Rh$_4$SiP (R-3m), $\mathrm{Cl_{P}}$, sublattice concentration 1/4 by r2SCAN+D3(BJ)-ATM -> density of states within about 0.4 eV of the Fermi level 0.464 states/eV per atom
LaZr2NiN4 (Cmcm) by DFT (PBEsol) -> density of states within about 0.4 eV of the Fermi level 0.382 states/eV per atom
Mg$_6$PtGa$_2$ (P31m), $\mathrm{Pb_{Mg}}$ (13-fold site), sublattice concentration 1/36 by optPBE-vdW -> density of states within about 0.4 eV of the Fermi level 0.360 states/eV per atom
V$_2$MoFe (P4/mmm) by BEEF-vdW (remark: doubtful: the average over energy may be far from the value at the Fermi level itself, and can even change the other way) -> density of states within about 0.4 eV of the Fermi level 0.913 states/eV per atom
CaPd$_3$Au$_2$ (P6/mmm), $\mathrm{Pt_{Pd}}$, x_Pt = 11.1% by DFT (r2SCAN) -> density of states within about 0.4 eV of the Fermi level 0.501 states/eV per atom
C54 TiSi$_2$ (Fddd), $\mathrm{Mg_{Si}}$, sublattice concentration 1/24 by DFT (r2SCAN) -> density of states within about 0.4 eV of the Fermi level 0.392 states/eV per atom
Rh$_6$BSn$_4$ (P6$_3$/mmc), neutral $\mathrm{V_{Sn}}$ (site 1 of 3), 44-atom simulation cell by r2SCAN+SOC -> density of states within about 0.4 eV of the Fermi level 0.417 states/eV per atom
FeNiAl$_2$ (P4/mmm), $\mathrm{Au_{Ni}}$, sublattice concentration 1/8 by DFT (r2SCAN) -> density of states within about 0.4 eV of the Fermi level 0.496 states/eV per atom
NbTa$_8$ (I4/mmm) by DFT (PBEsol) -> density of states within about 0.4 eV of the Fermi level 1.332 states/eV per atom, shear modulus (Hill average) 65.44 GPa, Young's modulus (Hill average) 177.4 GPa, elastic constant C11 283.6 GPa, elastic constant C12 166.8 GPa, elastic constant C13 163.6 GPa
Ba3In2Bi2Sb2 (Cm) by DFT (PBEsol) -> density of states within about 0.4 eV of the Fermi level 0.287 states/eV per atom, energy of mixing from Ba3In2Bi4 and Ba3In2Sb4 in the C2/m structure 2.553 meV/atom
Ti$_2$Ag (I4/mmm) by HSEsol -> density of states within about 0.4 eV of the Fermi level 0.473 states/eV per atom
BaMg$_3$Ga$_2$ (C2/m) by DFT (PBEsol) -> density of states within about 0.4 eV of the Fermi level 0.473 states/eV per atom, shear modulus (Hill average) 23.05 GPa, Young's modulus (Hill average) 57.80 GPa, Poisson's ratio (Hill average) 0.254, longitudinal speed of sound in a polycrystal 4.243 km/s, transverse speed of sound in a polycrystal 2.438 km/s
CaLa$_2$RhS$_6$ (R-3) by DFT (PBEsol) -> density of states within about 0.4 eV of the Fermi level 0.603 states/eV per atom, highest zone-centre vibration of the computed cell 370.3 cm⁻¹
Pd$_3$Al (Pm-3m) by WC -> density of states within about 0.4 eV of the Fermi level 0.714 states/eV per atom
ordered PdGa$_{0.25}$Al$_{0.75}$ (R3), neutral $\mathrm{V_{Pd}}$ (13-fold site), 32-atom simulation cell by DFT (PBEsol) -> density of states within about 0.4 eV of the Fermi level 0.289 states/eV per atom
Ca2Ni3AgSb4 (P-4m2) by OFR2 -> density of states within about 0.4 eV of the Fermi level 0.485 states/eV per atom